Calculated properties

HSE06 on r²SCAN geometries gives an O atom (bonded to 2 In and 1 Ga at 1.77 to 2.11 Å) in amorphous In-Ga oxide (In:Ga = 1:2) (defect-free, quenched sample 7) (remark: such values missed their lab check; a learned potential made the glass; the sign means little, as η is near 1) a ¹⁷O NMR quadrupolar coupling parameter C_Q of 4.45 MHz.

HSE06 on r²SCAN geometries predicts that an O atom (bonded to 1 In and 2 Ga at 1.84 to 2.14 Å) in amorphous In-Ga-O with In:Ga = 1:1 (pristine, quenched model 8) (remark: such values missed their lab check; a learned potential made the glass) has a ¹⁷O NMR quadrupolar coupling parameter C_Q of 5.36 MHz.

LAK on r²SCAN geometries predicts that an O atom (bonded to 1 In, 1 Ga and 2 Zn; 3.28 Å from the defect) at an O vacancy with one H 2.7 Å away (charge -1; as H on metal; the missing O was bonded to 2 In and 1 Zn; the metals nearest to the vacant site are Zn at 1.7 Å, In at 1.7 Å, In at 2.3 Å, Zn at 3.2 Å and In at 3.3 Å) in low-density a-InGaZnO4 (ρ = 5.53 g/cm³) (remark: such values missed their lab check; a learned potential made the glass; metals trap two of the electrons, and in HSE06 such forms are almost never as stable as charge +1) has a ¹⁷O NMR quadrupolar coupling parameter C_Q of 2.09 MHz.

r²SCAN gives an O atom (bonded to 2 In and 1 Ga; 3.53 Å from the defect) at an O vacancy holding one H (charge -1; as H on metal; the missing O was bonded to 2 In and 2 Ga; nearest metals In at 1.6 Å, In at 2.1 Å, Ga at 2.2 Å, Ga at 2.3 Å and Zn at 3.4 Å) in amorphous In-Ga-Zn oxide (In:Ga:Zn = 2:3:1) (remark: such values missed their lab check; a learned potential made the glass; metals trap two of the electrons, and in HSE06 such forms are almost never as stable as charge +1) a ¹⁷O NMR quadrupolar coupling parameter C_Q of 4.07 MHz and a quadrupolar asymmetry parameter ηQ of 0.46.

r²SCAN predicts that an O atom (of a hydroxyl; neighbours In at 2.12 Å (which has 6 O), In at 2.17 Å (6 O), In at 2.34 Å (6 O); H at 0.998 Å; 1.0 Å from the defect) at interstitial H (charge +1; as a hydroxyl; nearest metals In at 2.4 Å, In at 2.4 Å, In at 2.7 Å, Ga at 2.7 Å and Ga at 2.9 Å) in amorphous In-Ga-O with In:Ga = 2:1 (remark: such values missed their lab check; a learned potential made the glass) has a ¹⁷O NMR quadrupolar coupling parameter C_Q of -4.17 MHz and a quadrupolar asymmetry parameter ηQ of 0.50.

r²SCAN predicts that an O atom (bonded to 1 In and 2 Ga; to 2 In and 2 Ga without the defect; 2.29 Å from the defect) at an O vacancy holding two H (charge 0; as two H on metals; the missing O was bonded to 2 In and 2 Ga; nearest metals Ga at 1.6 Å, Ga at 1.9 Å, In at 2.9 Å, In at 3.4 Å and In at 3.5 Å) in amorphous In-Ga-Zn-O (In:Ga:Zn = 3:2:1) (remark: such values missed their lab check; a learned potential made the glass; includes a lasting rearrangement of the glass) has a ¹⁷O NMR quadrupolar coupling parameter C_Q of 5.32 MHz and a quadrupolar asymmetry parameter ηQ of 0.36.

r²SCAN gives an O atom (bonded to 2 In and 2 Zn; 3.35 Å from the defect) at interstitial H (charge +1; as a hydroxyl; nearest metals In at 2.6 Å, In at 2.7 Å, In at 2.7 Å, Zn at 2.8 Å and In at 2.9 Å) in amorphous In-Zn-O with In:Zn = 2:1 (remark: such values missed their lab check; a learned potential made the glass; includes a lasting rearrangement of the glass) a ¹⁷O NMR quadrupolar coupling parameter C_Q of 3.31 MHz and a quadrupolar asymmetry parameter ηQ of 0.37.

r²SCAN predicts that an O atom (bonded to 1 In, 1 Ga and 2 Zn; 2.84 Å from the defect) at an O vacancy (charge 0; the missing O was bonded to 3 In and 1 Zn; nearest metals In at 1.9 Å, Zn at 2.3 Å, In at 2.4 Å, In at 2.5 Å and Zn at 2.8 Å) in amorphous In-Ga-Zn-O (In:Ga:Zn = 2:1:3) (remark: such values missed their lab check; a learned potential made the glass; it may ionize in a larger cell) has a ¹⁷O NMR quadrupolar coupling parameter C_Q of -2.28 MHz and a quadrupolar asymmetry parameter ηQ of 0.76.

LAK on r²SCAN geometries predicts that an O atom (neighbours Ga at 1.85 Å (which has 4 O), Ga at 1.91 Å (5 O), Ga at 1.96 Å (5 O); 2.31 Å from the defect) at an O vacancy (charge +2; the missing O was bonded to 4 Ga; nearest metals Ga at 2.1 Å, Ga at 2.2 Å, Ga at 2.3 Å, Ga at 2.5 Å and Ga at 3.4 Å) in amorphous Ga2O3 (a-Ga2O3) (remark: such values missed their lab check; a learned potential made the glass) has a ¹⁷O NMR quadrupolar coupling parameter C_Q of 6.04 MHz and a quadrupolar asymmetry parameter ηQ of 0.76.

LAK on r²SCAN geometries gives an O atom (bonded to 1 In, 1 Ga and 1 Zn; 3.85 Å from the defect) at an O vacancy (charge +2; the missing O was bonded to 1 In and 3 Ga; nearest metals Ga at 2.1 Å, Ga at 2.2 Å, Ga at 2.3 Å, In at 2.5 Å and Ga at 3.1 Å) in amorphous In-Ga-Zn-O (In:Ga:Zn = 1:4:1) (remark: such values missed their lab check; a learned potential made the glass; includes a lasting rearrangement of the glass) a ¹⁷O NMR quadrupolar coupling parameter C_Q of 4.90 MHz.

LAK on r²SCAN geometries predicts that an O atom (bonded to 4 In; 2.96 Å from the defect) at an O vacancy (charge +2; the missing O was bonded to 3 In; nearest metals In at 2.0 Å, In at 2.1 Å, In at 2.2 Å, In at 3.4 Å and In at 3.6 Å) in amorphous In2O3 (a-In2O3) (remark: such values missed their lab check; a learned potential made the glass) has a ¹⁷O NMR quadrupolar coupling parameter C_Q of -3.63 MHz.

LAK on r²SCAN geometries gives an O atom (neighbours Zn at 1.93 Å (which has 4 O), In at 2.16 Å (6 O), In at 2.21 Å (5 O), In at 2.23 Å (5 O); 2.73 Å from the defect) at an O vacancy holding one H (charge +1; as H on metal; the missing O was bonded to 2 In and 2 Zn; nearest metals Zn at 1.9 Å, In at 2.1 Å, Zn at 2.6 Å, In at 3.0 Å and In at 3.6 Å) in amorphous In-Zn oxide (In:Zn = 1:1) (remark: such values missed their lab check; a learned potential made the glass) a ¹⁷O NMR quadrupolar coupling parameter C_Q of -1.51 MHz and a quadrupolar asymmetry parameter ηQ of 0.69.

r²SCAN predicts that an O atom (bonded to 3 In; 3.38 Å from the defect) at an O vacancy with one H 3.8 Å away (charge -1; as H on metal; the missing O was bonded to 1 Ga and 2 Zn; the metals nearest to the vacant site are In at 1.6 Å, In at 1.8 Å, Zn at 1.9 Å, Zn at 3.5 Å and In at 3.6 Å) in amorphous In-Ga-Zn-O (In:Ga:Zn = 5:1:3) (remark: such values missed their lab check; a learned potential made the glass; it may ionize in a larger cell; metals trap two of the electrons, and in HSE06 such forms are almost never as stable as charge +1) has a ¹⁷O NMR quadrupolar coupling parameter C_Q of 4.07 MHz and a quadrupolar asymmetry parameter ηQ of 0.34.

HSE06 on r²SCAN geometries gives an O atom (bonded to 3 Ga and 1 Zn at 1.89 to 2.27 Å) in amorphous Ga-Zn-O with Ga:Zn = 5:1 (pristine, quenched model 7) (remark: such values missed their lab check; a learned potential made the glass) a ¹⁷O NMR quadrupolar coupling parameter C_Q of 4.37 MHz.

HSE06 on r²SCAN geometries gives an O atom (bonded to 2 Ga and 1 Zn; 3.83 Å from the defect) at an O vacancy holding one H (charge +1; as H on metal; the missing O was bonded to 3 Ga; nearest metals Ga at 1.8 Å, Ga at 1.9 Å, Ga at 2.8 Å, Ga at 3.5 Å and Ga at 3.7 Å) in amorphous Ga-Zn-O with Ga:Zn = 2:1 (remark: such values missed their lab check; a learned potential made the glass; includes a lasting rearrangement of the glass) a ¹⁷O NMR quadrupolar coupling parameter C_Q of 5.57 MHz.

LAK on r²SCAN geometries gives an O atom (bonded to 3 Ga; 2.50 Å from the defect) at an O vacancy with two H 3.9 and 4.1 Å away (charge 0; as two H on metals; the missing O was bonded to 3 Ga; the metals nearest to the vacant site are Ga at 2.1 Å, Ga at 2.1 Å, Ga at 2.8 Å, Ga at 2.9 Å and Ga at 2.9 Å) in amorphous In-Ga oxide (In:Ga = 1:5) (remark: such values missed their lab check; a learned potential made the glass; includes a lasting rearrangement of the glass) a ¹⁷O NMR quadrupolar coupling parameter C_Q of 5.19 MHz.